Formula  Symmetry  System  Functional  Remark  Isotropic ²⁷Al hyperfine coupling a [MHz]  Axial ²⁷Al hyperfine coupling b (A∥ = a + 2b) [MHz]
corundum (Al2O3)  -  Si_Al-Mg_Al, charge +1, spin 1/2, about C1 symmetry, nucleus: Al with 6 O at 1.83 to 1.98 Å, 1.87 Å from the atom with the most spin  PBEsol on HSE06 geometries  the isotropic part lacks core polarization  -16.1  0.42
AlN  -  point defect Ir_Al, charge -1, spin 3/2, about C3v symmetry, nucleus: Al with 4 N at 1.88 to 1.90 Å, 5.3 Å from the atom with the most spin, mean of 6 alike  DD-PBE0 on HSE06 geometries  the isotropic part lacks core polarization  1.10  0.16
alpha-quartz GeO2  P3121  Al on Ge's site next to interstitial H, charge +1, spin 1/2, about C1 symmetry, nucleus: Al with 4 O at 1.69 to 1.82 Å, part of the defect, 1.82 Å from the atom with the most spin  PBEsol on HSE06 geometries  HSE06, which gave the structure, may spread the hole too far; the isotropic part lacks core polarization  -25.7  0.44
monoclinic HfO2  -  Li_i-Al_Hf, charge +1, spin 1/2, about C1 symmetry, nucleus: Al with 5 O at 1.82 to 1.95 Å and 1 Li at 2.41 Å, part of the defect, 1.9 Å from the atom with the most spin  r²SCAN on HSE06 geometries  the isotropic part lacks core polarization  -11.9  0.66